* vanadium-doped 2H-MoSe<sub>2</sub> (P63/mmc) at a doping concentration of 2.0×10²¹ cm⁻³ (12.5% of Mo sites), bulk layered host at its undoped r2SCAN+rVV10 lattice constants, regularly spaced neutral dopants, without spin-orbit effects: LAK on r2SCAN+rVV10 geometries (remark: not checked against measurements) mean energy of the majority-spin V d level in the conduction band (above the valence band edge) 1.48 eV, bottom of the majority-spin V d level in the conduction band (above the valence band edge) 0.900 eV, top of the majority-spin V d level in the conduction band (above the valence band edge) 2.51 eV, filling of the majority-spin V d level in the conduction band 0.0 %, share on V of the majority-spin V d level in the conduction band 39 %
* EtOH adsorbed on bare monoclinic HfO2(001), coverage 0.95 per nm², intact: r2SCAN+rVV10 (remark: the surface is metastable, as it has a lower form; at best metastable, as a reacted form is lower in r2SCAN+rVV10) adsorbate binding energy E<sub>b</sub> (more negative = stronger binding) -1.87 eV
* La–Al co-doped polar o-phase HfO<sub>2</sub> (Pca2_1) with La on 3.12% and Al on 3.12% of cation sites, compensated by vacancies on 1.56% of O sites, cell and ions relaxed to zero stress, single Hf<sub>30</sub>LaAlO<sub>63</sub> SQS cell: r2SCAN+rVV10 effective coordination number of lanthanum 6.3, mean bond distance of La to its bonded neighbours 2.411 Å, effective coordination number of hafnium 6.7, mean bond distance of Hf to its bonded neighbours 2.128 Å, effective coordination number of aluminum 4.7, mean bond distance of Al to its bonded neighbours 1.905 Å
* (La, W) co-doped anatase TiO<sub>2</sub> (2 La_Ti + 1 W_Ti in 8 f.u.), most stable configuration found, fully relaxed cell, P1 symmetry, ideal anatase axes with a ≤ b: PBEsol (remark: the same calculation in PBEsol on the r2SCAN+rVV10 structure missed its lab check; the anatase cell is probably only metastable; the anatase cell is partly reconstructed) ion-clamped dielectric constant in the a direction 5.28, ε<sub>∞</sub> along b 5.49, cc component of the high-frequency dielectric tensor ε<sub>∞</sub> 4.91
* BBr<sub>2</sub>⁺ + I + 2e⁻ channel in electron ionization of gaseous BBr<sub>2</sub>I: ωB97M-V//ωB97X-D3(BJ) (remark: not checked against measurements) thermodynamic threshold energy at 0 K 10.40 eV
* polar orthorhombic (Pca21) ZrO2 with Al on 6.25% of the cation sites, compensating vacancies on 1.56% of the O sites and uncompensated vacancies on 3.12% of the O sites, stress-free, one quasi-random Zr30Al2O61 cell, single domain, axis 1 the long one and 3 along the polarization as counted from fluorite: r2SCAN (remark: not checked against measurements) d33 piezoelectric coefficient -1.7 pm/V, d31 piezoelectric coefficient -1.0 pm/V, d32 piezoelectric coefficient -2.3 pm/V, d15 piezoelectric coefficient -1.9 pm/V, d24 piezoelectric coefficient 15.6 pm/V, substrate-clamped piezoelectric response d33,f along c -2.74 pm/V
* Si substituting for Co at the Σ9 (221)[1-10] symmetric tilt grain boundary in fluorite CoSi2, one antisite atom per 1.27 nm²: RPBE (remark: not checked against measurements) Rice-Wang Δ(2γ_int) per antisite atom, negative if embrittling, for the as-cleaved site of the antisite atom -0.80 eV
* gas-phase reaction SiMe2(OMe)2 → SiMe2(OMe) + OMe: ωB97M-V//PBE0-D3(BJ) (remark: not checked against measurements) bond dissociation enthalpy (BDE) at 298 K 506.5 kJ/mol, reaction Gibbs free energy at 298 K and 1 bar 452 kJ/mol, reaction Gibbs free energy at 500 K and 1 bar 414 kJ/mol, reaction Gibbs free energy at 700 K and 1 bar 376 kJ/mol
* 5-atom Co cluster on the clean buckled-dimer Si(100)-p(2×2) surface, most stable structure located, not reacted with the substrate: r2SCAN+rVV10 (remark: this method missed its lab check; an atom lies within the surface; rests on an intact structure that is metastable against reacting with the surface; its magnetic state differs between methods; the reference is hcp Co, though this method puts fcc lower) energy per atom above the bulk-metal reference 0.69 eV
* amorphous In-Zn oxide (In:Zn = 5:1), O atom (neighbours In at 2.14 Å (which has 6 O), In at 2.16 Å (5 O), In at 2.16 Å (6 O), In at 2.32 Å (6 O)), defect-free, quenched sample 1: LAK ΔSCF on r2SCAN geometries (remark: not checked against measurements; a learned potential made the glass) O 1s binding energy relative to the average for oxygen in the defect-free film 0.28 eV
* surface reaction Al(C<sub>2</sub>H<sub>5</sub>)<sub>3</sub>* + TiF<sub>4</sub>* → Al(C<sub>2</sub>H<sub>5</sub>)<sub>3</sub>F* + TiF<sub>3</sub>* on the Al-terminated γ-TiAl(110) surface: optB88-vdW//rev-vdW-DF2 (remark: the same calculation in rev-vdW-DF2 missed its lab check; only an estimate, as no saddle converged) activation barrier from reactants adsorbed at infinite separation 0.73 eV
* NiF<sub>2</sub>(110) surface, reaction Ni(acac)* + F* → Ni vacancy + NiF(acac)(g) at a top Ni atom (originally bonded to 5 F), periodic surface cell, 1.20 nm² in area: ωB97M-V//r2SCAN+rVV10 (remark: not checked against measurements) energy change on desorption of the etch product 5.53 eV
* amorphous In-Ga mixed oxide with a molar In-to-Ga ratio of 2:1, O atom (bonded to 1 In and 2 Ga; 2.76 Å from the defect) at an O vacancy holding one H (charge -1; as H on metal; the missing O was bonded to 2 In and 1 Ga; nearest metals In at 1.8 Å, In at 2.2 Å, Ga at 2.9 Å, Ga at 3.2 Å and Ga at 3.2 Å): LAK on r2SCAN geometries (remark: such values missed their lab check; a learned potential made the glass; it may ionize in a larger cell; metals trap two of the electrons, and in HSE06 such forms are almost never as stable as charge +1) C_Q(¹⁷O) 4.62 MHz
* GaEt3 adsorbed on bare InP(110), coverage 0.68 per nm², intact: r2SCAN+rVV10 energy cost of deforming the surface to its adsorbed geometry 0.18 eV, adsorbate strain energy (distortion/interaction analysis) 0.54 eV, interaction term of the adsorption energy, with adsorbate and surface in their deformed geometries -2.24 eV, dispersion component of the adsorption energy from the nonlocal correlation functional -0.52 eV
* the transition state of the gas-phase ligand exchange MoOCl4 + SiH3N(CH3)2 → MoO(N(CH3)2)Cl3 + SiH3Cl, singlet path: ωB97X-D3(BJ) interatomic distance R(Mo-Cl) of the cleaving bond 2.65 Å, Mayer bond order of the scissile molybdenum–chlorine bond 0.51, interatomic distance R(Si-N) of the cleaving bond 2.13 Å, Mayer bond order of the scissile silicon–nitrogen bond 0.45, incipient Mo–N bond distance 2.09 Å, Mayer bond index for the forming Mo-N bond 0.68
* He + In system (two neutral atoms in free space), lowest state found, E(AB) − E(A) − E(B): scalar-relativistic CCSD(T) (remark: not checked against measurements) interaction energy at a separation of 0.7 Å 83.62 eV, interaction energy at a separation of 0.8 Å 53.99 eV, interaction energy at a separation of 0.9 Å 35.08 eV, interaction energy at a separation of 1 Å 22.88 eV, interaction energy at a separation of 1.1 Å 15.06 eV, interaction energy at a separation of 1.2 Å 10.05 eV
* gaseous W(NH2)3, name: triamidotungsten: PBE0-D3(BJ)//ωB97X-D3(BJ) electronic energy of the doublet relative to the quartet 0.39 eV
* hydrolytic cleavage of the hafnium–oxygen bond of the HfO<sub>2</sub> model compound Hf(OH)<sub>3</sub>-OHf(OH)<sub>3</sub> facilitated by aqueous NH<sub>3</sub>, 3 additional explicit water molecules, 1 M etchant, hydrolysis: ωB97M-V/SMD//B3LYP-D4 (remark: this method missed its lab check; the metal has fewer neighbors than in many solids, so may react far more easily than its film; the metal may hold too few waters; ωB97M-V's barriers on metals are below measured ones; forms with a further bridge, which can be much lower, were left out) maximum Gibbs energy rise from the reactants or any minimum to a later transition state at 25 °C 58.7 kJ/mol, base-10 logarithm of the per-bond Eyring rate in s⁻¹ at 25 °C and an etchant concentration of 1 mol L⁻¹ 2.5
* reaction in water in which HO<sub>2</sub>⁻ oxidizes the Ge-H bond of GeH(SiH<sub>3</sub>)F-H (a molecular model of SiGe), with 3 extra water molecules treated explicitly, 1 mol L⁻¹ etchant, oxidation via a multistep mechanism: ωB97M-V/SMD//B3LYP-D4 (remark: this method missed its lab check; no saddle was found, so a constrained structure stands in for it) first transition-state free energy referenced to the reactants at infinite separation (germanium–oxygen bond formation, 25 °C) 18.0 kJ/mol
* 2H-MoS<sub>2</sub>, complex of Ta at the Mo position and O at the S position, 2H polytype, at the measured lattice, charge -1, Cs symmetry, atom: the defect's O, with 1 Ta and 2 Mo as neighbours: r2SCAN maximum eigenvalue of the atom's 3×3 on-site Hessian block (all other atoms frozen) 16.2 eV/Å², second-largest eigenvalue of the single-atom Hessian (all other atoms frozen) 13.4 eV/Å², lowest eigenvalue of the single-atom Hessian (all other atoms frozen) 12.7 eV/Å²
* thermally activated (plasma-free) ALD of WSi<sub>2</sub> on tetragonal WSi<sub>2</sub>(112) with Si termination, half-cycles in the order W(CH<sub>3</sub>)<sub>6</sub>, SiH<sub>2</sub>I<sub>2</sub>, doses: 10 Pa for 2 s then 100 Pa for 10 s, with 5 s purges: a mean-field microkinetic model on rev-vdW-DF2 (worse than guessing on published processes) (remark: this model missed its lab check; growth from the precursor alone may be false; the model has no sink for the precursor's carbon, so any that stays limits growth; some by-products' volatility is assumed; saturation is unsure, as dense layers rebuild the surface; no growth of WSi2, with solid SiC favoured; that may be false, as this functional puts deposition too far uphill) net Si GPC at 100 °C 0.00 atoms/nm², net W GPC at 100 °C 0.00 atoms/nm²
* 4H-SiC, Ga at the C position, 4H, hexagonal C site, charge state -1: PBEsol (partly with r2SCAN force constants) + T-matrix (remark: not checked against measurements; the defect's scattering is probably a little low; a weak resonance can come from the cell's size) resonance frequency for phonon scattering 4.6 THz
* AlPtCa (Pnma), at the r2SCAN equilibrium geometry, lattice constants ordered b < a < c: PBEsol a-axis ρ₀λ figure of merit in the constant-mean-free-path approximation 17.4 ×10⁻¹⁶ Ω m², resistivity–mean free path product for transport along b, constant-λ approximation 10.1 ×10⁻¹⁶ Ω m², product of bulk resistivity and electron mean free path for current along c, with constant mean free path 33.2 ×10⁻¹⁶ Ω m², ρ<sub>0λ</sub> from the directionally averaged conductivity in the constant-mean-free-path approximation 16.0 ×10⁻¹⁶ Ω m²
* gas-phase dissociation ZnEt2(OMe2) → ZnEt2 + Me2O: B2GP-PLYP-D3(BJ)//ωB97X-D3(BJ) (remark: not checked against measurements) dissociation energy at 0 K 0.29 eV
* gaseous TiH(OiPr)3: PBE0-D3(BJ) dipole moment 3.16 D, highest occupied molecular orbital eigenvalue, ε<sub>HOMO</sub> -7.63 eV, computed E<sub>gap</sub> (HOMO-LUMO) 7.00 eV, ZPE correction to the electronic energy 791.2 kJ/mol, absolute entropy at 298 K (standard state) 595 J/(mol K), harmonic IR peak position of the most intense band 1176 1/cm
* MFM capacitor at 0 V (ferroelectric: Pca21 Hf<sub>0.5</sub>Zr<sub>0.5</sub>O<sub>2</sub> (111), both electrodes: Rh (111)), cation-ordered monodomain film of 8 cation layers, fcc Rh electrodes strained to the film lattice, sharp interfaces, P relative to cubic fluorite, layer index increasing along P: r2SCAN+rVV10 (remark: not checked against measurements) Fermi-level density of states of cation layer 1 0.050 per eV per cation, Fermi-level density of states of cation layer 2 0.0030 per eV per cation, Fermi-level density of states of cation layer 3 0.00013 per eV per cation, Fermi-level density of states of cation layer 4 8.8e-06 per eV per cation, Fermi-level density of states of cation layer 5 1e-05 per eV per cation, Fermi-level density of states of cation layer 6 0.00020 per eV per cation
* vitreous TiO<sub>2</sub>, one Ne atom: rev-vdW-DF2 on r2SCAN+rVV10 geometries (remark: not checked against measurements; a learned potential made the glass; in some cells the barrier is only a lower bound for its path, or the top is approximate, as no saddle converged) median of E<sub>TS</sub> − E<sub>gas</sub> for permeation over 5 cells (TS: highest point of the easiest path through the glass, gas: free-gas reference state) 2.13 eV, diffusion energy barrier ΔE<sub>diff</sub> (top of the easiest pathway through the glass, with the lowest-energy site as zero), median value for 5 cells 1.75 eV
* the aqueous cleavage of the Si-N bond of Si(OH)3-N(SiH3)2 (a cluster model of silicon nitride) by F⁻, 3 further explicit waters, etchant at 1 mol/L, associative path: ωB97M-V/C-PCM//B3LYP-D4 (remark: this method missed its lab check) Gibbs energy change ΔG for forming the prereaction complex from the separated reactants at 25 °C 2.6 kJ/mol, first transition-state free energy referenced to the reactants at infinite separation (silicon–fluorine bond formation, 25 °C) 38.1 kJ/mol, G(first intermediate, adduct) − G(separated reactants) at 25 °C 20.5 kJ/mol, Gibbs free energy of the second transition state (H transfer) relative to the separated reactants at 25 °C 73.2 kJ/mol, ΔG(separated reactants → adduct Int2) at 25 °C 73.8 kJ/mol, product-complex free energy at 25 °C, referenced to the free reactants 2.5 kJ/mol
* gas-phase dissociation RuCpEt(CO)2⁺ → RuCp(CO)2 + C2H5⁺: ωB97M-V//ωB97X-D3(BJ) (remark: not checked against measurements) 0 K dissociation energy 2.60 eV
* parallel H-MoTe<sub>2</sub> homobilayer along the lateral displacement pathway from AbA BcB to AbA CaC, biaxial strain of +2%, stacking sequence read from the bottom up, capital letters denote anions: HSE06-D3(BJ) on r2SCAN+rVV10 geometries (remark: not checked against measurements) change in electrostatic potential difference across the slab (vacuum above minus vacuum below) 121.2 mV, switchable vertical polarization in 2D (half the absolute difference in areal dipole density between the two states) 0.537 pC/m
* gas-phase reaction B(OEt)3 → BH(OEt)2 + MeCHO: ωB97M-V//PBE0-D3(BJ) (remark: not checked against measurements) reaction enthalpy change, ΔH<sub>rxn</sub> (298 K) 186.8 kJ/mol, reaction Gibbs free energy at 298 K and 1 bar 129 kJ/mol, reaction Gibbs free energy at 500 K and 1 bar 87 kJ/mol, reaction Gibbs free energy at 700 K and 1 bar 46 kJ/mol
* the gas-phase dissociative electron attachment e⁻ + SiH(NMe2)3 → SiH(NMe2)2 + NMe2⁻: B2GP-PLYP-D3(BJ)//ωB97X-D3(BJ) (remark: not checked against measurements) thermodynamic threshold energy at 0 K 3.65 eV